compound & symmetry & case & method & remark & configuration coordinate displacement ΔQ for the +2/+1 transition [amu^½ Å] & ΔR_max between charge states +2 and +1 [Å] \\
\hline
alpha-aluminium oxide & R-3c & Au_i center, μ_tot(q = +2) = 1 μB, μ_tot(q = +1) = 0 μB & HISS & the same atoms are lower as another defect; it has rearranged away from the named sites & 6.02 & 0.41 \\